crystal & case & method & remark & result \\
\hline
splitting of surface-bound SiIOCH(CH$_3$)$_2$ into surface-bound SiOCH(CH$_3$)$_2$ and one iodine adatom on the silicon/titanium-terminated (131) face of C54 TiSi$_2$ (a-axis shortest, c-axis longest) & - & optB88-vdW//rev-vdW-DF2 & not checked against measurements & reaction energy at infinite separation of the adsorbed species -0.42 eV \\
reaction Sc(MeCp)3* + H* → Sc(MeCp)2* + MeCpH* on Sc/Si-terminated ScSi(010) (axes c < a < b) & MeCpH: 1-methylcyclopentadiene & r2SCAN+rVV10//rev-vdW-DF2 & this method puts whole depositions too far uphill; an adsorbed state has a lower form, perhaps behind a barrier & reaction energy at infinite separation of the adsorbed species -0.29 eV \\
ligand dissociation Ru(CH$_2$C(CH)CH$_2$)* → Ru* + CH$_2$C(CH)CH$_2$* on the mixed Al/Ru-terminated (110) face of RuAl & - & rev-vdW-DF2 & this method puts whole depositions too far uphill & reaction energy at infinite separation of the adsorbed species 0.56 eV \\
α-cristobalite SiO$_2$(101) surface with 4.9 single silanol groups/nm² & reaction O-Al(NMe2)2* + H2O → O-Al(NMe2)(OH)* + HNMe2 (co-reactant's ligand exchange; following O-H* + Al(NMe2)3 → O-Al(NMe2)2* + HNMe2; the grafted Al is bonded to one O and one OH of the surface), 1.63 nm² cell & r2SCAN+rVV10 & not checked against measurements; other bonds change too & reaction energy with reactants and products at infinite separation -2.27 eV \\
reaction Si(CH3)2(N(C(CH3)(NCH(CH3)2))(CH(CH3)2))* → Si(CH3)(N(C(CH3)(NCH(CH3)2))(CH(CH3)2))* + CH3* on Co(0001) & - & optB88-vdW//rev-vdW-DF2 & not checked against measurements & reaction energy at infinite separation of the adsorbed species -0.13 eV \\
reaction SiH3CH3* → CH3* + SiH3* on Si-terminated tetragonal MoSi2(112) precovered with 6.5 CH3 per nm² & 1.24 nm² cell & r2SCAN+rVV10//rev-vdW-DF2 & not checked against measurements; the surface itself rearranges; the layer rearranges into a lower form than its reference; the layer rearranges into a higher form than its reference, and a lower one may exist; the layer has a lower arrangement that the search missed; may include a further rebuilding of the surface & reaction energy at infinite separation of the adsorbed species 0.68 eV \\
OH/H-terminated Si(100)-(2×1) (one of each per dimer, all OH on the same side of the dimer row) & reaction O-H* + O-Ti(NMe2)3* → (O)2Ti(NMe2)2* + HNMe2 (later ligand exchange; following O-H* + Ti(NMe2)4 → O-Ti(NMe2)3* + HNMe2; the grafted Ti is bonded to one O of the surface), 1.18 nm² cell & HSE06-D3(BJ)//r2SCAN+rVV10 with a ωB97M-V cluster correction & not checked against measurements; may be largely strain & reaction energy ΔE with the products at infinite separation -0.10 eV; reaction energy to the bound products, pre-desorption -0.52 eV; desorption energy of the gaseous byproduct 0.42 eV \\
(001) surface of CuCl$_2$ & ligand transfer Cl* + Sn(acac)2 → acac* + SnCl(acac), which hands acac to a top Cu atom (originally bonded to 4 Cl), 1.67 nm² cell & HSE06-D3(BJ)//r2SCAN+rVV10 & not checked against measurements; a lower magnetic state may exist; its electronic state is in doubt; the product has a lower form & ΔE (separated reactants → separated products) 2.87 eV \\
Zn$_2$SiO$_4$ in non-crystalline form & reaction Zn-O + H2 → Zn-H + H-O of one molecule with one Zn-O bond, at one 1.94 Å bond picked as typical, with the attacked Zn bonded to 4 O, and the leaving O to 1 Si and 2 Zn at angles of 101° and 134° to the bond & r2SCAN+rVV10 & this method missed its lab check on reaction energies; a learned potential made the glass; other bonds change too; the search is unsure in glasses with a metal; reducing the cations instead may be far more favourable & overall reaction energy from the free gas molecule and guest-free glass to the product (negative if downhill) 1.39 eV \\
reaction Al(N(CH3)2)2(Me-amd)* → Al(N(CH3)2)(Me-amd)* + N(CH3)2* on Al/Cu-terminated θ-CuAl2(101) & Me-amd: N,N'-dimethylacetamidinate & r2SCAN+rVV10//rev-vdW-DF2 & this method puts whole depositions too far uphill & reaction energy at infinite separation of the adsorbed species -0.60 eV \\
cleavage of N$_2$H$_4$* to 2 NH$_2$* on Rh(211) at 1.7 EtCp nm⁻² precoverage & 1.78 nm² cell & r2SCAN+rVV10//rev-vdW-DF2 & not checked against measurements; the slab's lower magnetic state isn't used & reaction energy at infinite separation of the adsorbed species -2.38 eV \\
H-passivated InN(0001), except at the reaction site & reaction GaCH3(g) + NH2* → NH(GaH(CH3))* (insertion in a surface bond) at a surface In atom, H on three top atoms in four, a neighbouring In bears H, 1.30 nm² cell & HSE06-D3(BJ)//r2SCAN+rVV10 & not checked against measurements; the surface rearranged as it relaxed & energy of reaction, from isolated reactants to product -1.77 eV \\
bond scission in Al(CH$_3$)$_3$* to give Al(CH$_3$)$_2$* and CH$_3$* on the RhAl(110) slab terminated by Al and Rh and precovered with rhodium at 15.8 atoms/nm² & 1.01 nm² cell & rev-vdW-DF2 & this method puts whole depositions too far uphill; a bond is so stretched that an adsorbate may be little more than its pieces; an adsorbed state may be short-lived; it may split as it lands & reaction energy at infinite separation of the adsorbed species -0.12 eV \\
bond scission of adsorbed CF$_3$CO that gives CCF$_3$* and O* on iridium (100) & - & optB88-vdW//rev-vdW-DF2 & not checked against measurements & reaction energy at infinite separation of the adsorbed species -0.22 eV \\
amorphous HfO2 with 6.7 OH per nm² & reaction O-ZrCl3* + H2O → O-ZrCl2(OH)* + HCl (co-reactant's ligand exchange; following O-H* + ZrCl4 → O-ZrCl3* + HCl; the grafted Zr is bonded to one O and one OH of the surface), 1.19 nm² cell & HSE06-D3(BJ)//r2SCAN+rVV10 & not checked against measurements; one patch of a glass that a learned potential made & reaction energy with reactants and products at infinite separation 0.46 eV; reaction energy at the best site found, after byproduct desorption and relative to the separated reactants 0.12 eV; energy of the adsorbed products relative to the separated reactants, prior to desorption 0.02 eV; desorption energy of the gaseous byproduct 0.44 eV \\
elementary step CH$_3$* → CH$_2$* + H* at the Si/Ti-terminated (0001) surface of Ti$_5$Si$_3$ & - & optB88-vdW//rev-vdW-DF2 & not checked against measurements; the program warned about an electronic state & reaction energy at infinite separation of the adsorbed species -0.59 eV \\
the reaction Ni(PF3)2* → Ni(PF3)* + PF3* on Al-terminated NiAl(100) & - & rev-vdW-DF2 & this method puts whole depositions too far uphill & reaction energy at infinite separation of the adsorbed species -1.19 eV \\
elementary step Hf(NH$_3$)Br$_3$* → Hf(NH$_3$)Br$_2$* + Br* at the Hf/N-terminated (100) surface of HfN & - & optB88-vdW//rev-vdW-DF2 & this method puts whole depositions too far uphill & reaction energy at infinite separation of the adsorbed species 0.02 eV \\
(2×1)-reconstructed Ge(100) carrying one Br on every dimer atom & etch step F(g) → F (on its neighbour Ge), with none of the surface's bonds parted (the first reaction of F• near the Ge-Ge back bond of (*Ge)2GeBr2; once the site has reacted with 1 Br2), 1.28 nm² cell & RPBE//r2SCAN+rVV10 & not checked against measurements; includes the strain of a crowded layer; its electronic state is in doubt; one ligand starts as a bridge to another atom & reaction energy referenced to the separated reactants -2.62 eV \\
amorphous SiBCN with 8% H (modelled as Si28B24N54C8H10) & reaction B-N + CH3OH → B-OCH3 + H-N of one molecule with one B-N bond, at one 1.44 Å bond picked as typical, with the attacked B bonded to 2 N and 1 C, and the leaving N to 2 B and 1 Si at angles of 117° and 121° to the bond & r2SCAN+rVV10 & this method missed its lab check on reaction energies; the glass is a bond-switching model; this glass's gap and easiest reactions may be those of defects; the attacked bond doesn't fully break; counted from a lower form of the glass & overall reaction energy from the free gas molecule and guest-free glass to the product (negative if downhill) 0.07 eV \\
Ni(111) with a terrace Cl coverage of 1.2 nm⁻² & etch step *Ni + *Cl → NiCl(g) (the Ni is an adatom, and takes Cl from the terrace), 0.83 nm² cell & r2SCAN+rVV10 & not checked against measurements; the open-shell product is less sure & overall reaction energy to the desorbed products 3.62 eV; desorption energy of the product molecule 3.55 eV; negative of the adsorption energy of the gaseous product in its most stable adsorbed form found 3.63 eV \\
reaction RuCp(CO)2* → Ru(CO)2* + (Cp)* on Ru(10-11) & - & rev-vdW-DF2 & this method puts whole depositions too far uphill & reaction energy at infinite separation of the adsorbed species -0.49 eV \\
amorphous SiOCN with 11% H (modelled as Si40O40N18C10H14) & reaction Si-C + H2S → Si-SH + H-C of one molecule with one Si-C bond, at one 1.98 Å bond picked for a low transition state and for a low product, with the attacked Si bonded to 2 O, 1 N and 1 C, and the leaving C to 2 H and 2 Si at angles of 97°, 109° and 140° to the bond & PBE0-D3(BJ) on r2SCAN+rVV10 geometries & the same calculation in r2SCAN+rVV10 missed its lab check on reaction energies; the glass is a bond-switching model; includes a lasting rearrangement of the glass & overall reaction energy from the free gas molecule and guest-free glass to the product (negative if downhill) -2.70 eV \\
porous OSG low-k dielectric (SiCOH) with Si:CH3 = 3:2 (represented by Si$_{27}$C$_{18}$O$_{45}$H$_{54}$) & reaction Si-O + CH3OH → Si-OCH3 + H-O of one molecule with one Si-O bond, lowest found in a search over such bonds & r2SCAN on r2SCAN+rVV10 geometries & the same calculation in r2SCAN+rVV10 missed its lab check on reaction energies; the glass is a bond-switching model & overall reaction energy from the free gas molecule and guest-free glass to the product (negative if downhill) -0.25 eV \\